Computed values

an O vacancy in amorphous In-Mg oxide (In:Mg = 5:1) (mean over sites) was studied in HSE06 (relaxed in HSE06) (remark: a learned potential made the glass; not checked against measurements), where its lowest single-hop barrier, charge +2, vacancy moving equals 0.61 eV.